When SnGeSiO₆ [P312] (-3% biaxial strain in the (0001) plane) is calculated with r²SCAN, the mean in-plane normal stress in the tension-positive convention is -17.54 GPa.

We ran HSE06+D3(BJ) on TaWSe3S [Pm] (+1.5% biaxial strain in the (001) plane, other dimensions held) and found that its mean in-plane normal stress in the tension-positive convention is 3.654 GPa.

We ran HSE06 on Ba₃Ti₂S₆ [I4/mmm] (-0.5% biaxial strain in the (001) plane) (remark: doubtful) and found that its mean in-plane normal stress in the tension-positive convention is -0.770 GPa.

When SiGeO₄ [Cc] (+0.8% biaxial strain in the (001) plane) is calculated with rigid-ion Morse (force field) (remark: doubtful), the mean in-plane normal stress in the tension-positive convention is 1.756 GPa.

When orthorhombic Sb2Se3 [Pnma] (-2% biaxial strain in the (010) plane) is calculated with r²SCAN+D3(BJ), the mean in-plane normal stress in the tension-positive convention is -0.979 GPa.

We ran PBEsol on In2GaTe3 [P-3m1] (-2% biaxial strain in the (0001) plane) and found that its mean in-plane normal stress in the tension-positive convention is -1.314 GPa.

We ran HSE12s on MnFe₂Ni [I4/mmm] (+1% biaxial strain in the (001) plane) (remark: doubtful) and found that its mean in-plane normal stress in the tension-positive convention is 1.801 GPa.

We ran PET-OMat-S+D3(BJ) (machine-learned potential) on AcRhH₆ [R-3m] (-1% biaxial strain in the (0001) plane) and found that its mean in-plane normal stress in the tension-positive convention is -1.539 GPa.

We ran PBEsol on Cd2Hg3S3Se2 [Imm2] (+2.4% biaxial strain in the (001) plane, other dimensions held) and found that its mean in-plane normal stress in the tension-positive convention is 2.573 GPa.

When calcium ferrite-type strontium indate (-3% biaxial strain in the (010) plane) is calculated with r²SCAN, the mean in-plane normal stress in the tension-positive convention is -8.281 GPa.

When barium hexafluorosilicate (BaSiF₆) [Fm-3m] (+4.5% biaxial strain in the (001) plane, other dimensions held) is calculated with PBEsol, the mean in-plane normal stress in the tension-positive convention is 3.952 GPa.

When Sn₄SSeTe₂ [R3m] (+3.6% biaxial strain in the (11-20) plane) is calculated with revPBE0, the mean in-plane normal stress in the tension-positive convention is 1.470 GPa.

We ran PBEsol on Zn₃WN₄ [I-42m] (-3% biaxial strain in the (100) plane, other dimensions held) and found that its mean in-plane normal stress in the tension-positive convention is -12.21 GPa.

When TiV₂MoO₆ [R3] (-2.4% biaxial strain in the (11-20) plane) is calculated with r²SCAN (remark: doubtful), the mean in-plane normal stress in the tension-positive convention is -5.718 GPa.

When Ag₂AsS₃ [Imm2] (-3% biaxial strain in the (100) plane) is calculated with PBEsol, the mean in-plane normal stress in the tension-positive convention is -2.609 GPa.

When rhombohedral barium bismuthate [R-3] (+1.5% biaxial strain in the (11-20) plane) is calculated with HSE06, the mean in-plane normal stress in the tension-positive convention is 2.116 GPa.

We ran r²SCAN on VFeF₆ [R-3] (+2% biaxial strain in the (0001) plane) (remark: doubtful) and found that its mean in-plane normal stress in the tension-positive convention is 0.563 GPa.

When BaLuO6I [P312] (+3% biaxial strain in the (0001) plane, other dimensions held) is calculated with PBEsol, the mean in-plane normal stress in the tension-positive convention is 6.980 GPa.

When Ba₃SrAg₄Se₆ [Cm] (-1.5% biaxial strain in the (100) plane, other dimensions held) is calculated with r²SCAN, the mean in-plane normal stress in the tension-positive convention is -1.755 GPa.

When TiSnPtS₆ [R3] (+1.2% biaxial strain in the (0001) plane) is calculated with LDA, the mean in-plane normal stress in the tension-positive convention is 1.207 GPa.

When Ba₃Lu₄O₉ [R32] (+2% biaxial strain in the (0001) plane) is calculated with r²SCAN, the mean in-plane normal stress in the tension-positive convention is 5.011 GPa.

We ran WC on GaB2P3 [P3m1] (-0.8% biaxial strain in the (0001) plane) (remark: doubtful: the k-mesh, or the interpolation on it, may be too coarse) and found that its mean in-plane normal stress in the tension-positive convention is -1.621 GPa.

We ran HISS on Sn₃Si₄C₃ [R3m] (+2% biaxial strain in the (0001) plane) and found that its mean in-plane normal stress in the tension-positive convention is 4.432 GPa.

We ran r²SCAN+SOC on Cu₃Sn [P6₃/mmc] (-2% biaxial strain in the (0001) plane) and found that its mean in-plane normal stress in the tension-positive convention is -3.238 GPa.